Crystal; Symmetry; Functional; Magnetic moment [μB per atom]
rhombohedral LaNi3B4O12; R32, rhombohedral; DFT-LDA; 0.15